r2SCAN+rVV10 gives a Si atom (bonded to 2 F, and to O and Hf of the surface) of intact adsorbed SiF2 on surface-hydroxylated m-HfO2(-111) (2.3 OH_t and 2.3 OH_br per nm²) (coverage 0.76 per nm²) a Si-F bond length (min) of 1.61 Å, a d_max(Si–F) of 1.69 Å, a Si–O bond length to the surface of 1.76 Å, a Si–Hf bond length to the surface of 2.82 Å and a vertical offset Δz from the highest non-H atom of the pre-adsorption surface of 0.6 Å.